{"compound": "trigonal Pt3 S2 Se4", "space_group": "P-3m1", "system": "V(Se)^{0} defect (site 1 of 2), 36-atom cell, from the pure elements", "method": "optB88-vdW", "remark": "doubtful: it includes the strain energy of another functional's geometry", "formation energy [eV]": 1.5}
{"compound": "trigonal Al1 As2 Ga2 P1", "space_group": "P3m1", "system": "(11-20) surface, 8.0 Å film", "method": "GGA-PBE", "electron affinity [eV]": 4.0}
{"compound": "cubic Au1 Be1", "space_group": "P213", "system": "In(Au) defect, 1 in 16", "method": "PBE+D4", "density of states within about 0.4 eV of the Fermi level [states/eV per atom]": 0.137}
{"compound": "trigonal C1 Ge1 Si2", "space_group": "P3m1", "system": "(11-20) surface, 5.2 Å film", "method": "LDA", "remark": "doubtful: it includes the strain energy of another functional's geometry", "surface energy [J/m2]": 0.9}
{"compound": "rhombohedral Ga1 O4 Tl1 Zn1", "space_group": "R3m", "system": "Ga(Tl)^{0} defect, 28-atom cell", "method": "LDA", "calculated widest gap near the Fermi level [eV]": 0.267, "calculated gap between filled and empty levels [eV]": 0.267}
{"compound": "O2 V1", "system": "slab cut parallel to the (100) plane, about 11 Å thick, with S for the outermost O", "method": "GGA-PBEsol", "mean distance to the nearest neighbour [Å]": 1.897, "height between the outermost atoms [Å]": 12.11, "distance from a replaced site to the nearest atom of the rest of the film [Å]": 2.246}
{"compound": "tetragonal Cd1 S4 Y2", "space_group": "I41/amd", "system": "In(Cd) defect, 1 in 4", "method": "LDA", "substitution energy [eV]": 0.3}
{"compound": "monoclinic Ge2 S1 Se5 Sn6 Te2", "space_group": "Pm", "method": "rev-vdW-DF2", "density [g/cm³]": 5.843, "mean distance to the nearest neighbour [Å]": 2.731, "lattice constant a [Å]": 9.075, "lattice constant b [Å]": 4.154, "lattice constant c [Å]": 12.46, "β of the conventional cell [°]": 111.3}
{"compound": "rhombohedral ordered Sn0.25Si0.75", "space_group": "R3m", "system": "(11-20) surface, 6.1 Å film, hydrogen-capped", "method": "GGA-PBE", "electron affinity [eV]": 3.4}
{"compound": "Pd", "system": "Ag(Pd) defect, 3.7% Ag", "method": "PW91", "remark": "doubtful", "density of states within about 0.4 eV of the Fermi level [states/eV per atom]": 1.494}
{"compound": "tetragonal Mg1 O6 Pb1 Ti2", "space_group": "I4mm", "method": "LDA+U", "remark": "doubtful: it relaxed to a cell whose proportions differ from the given one's by over 8%", "hole mass (harmonic mean over directions) [m_e]": 0.885}
{"compound": "hexagonal Mg3 Sr1", "space_group": "P63/mmc", "method": "PET-OMat-S (machine-learned potential)", "formation energy [eV/atom]": 0.0}